Calculated properties

compound & space group & functional & maximum atomic magnetic moment μ_max [μB] & magnetization [T] & unsigned degree of spin polarisation at E_F [%] & energy of the lowest non-ferromagnetic order relative to the ferromagnetic state [meV per magnetic atom] \\
\hline
CrMnAs2 & Pmn21 & OFR2 & 3.12 & 0.19 & 61 & -35 \\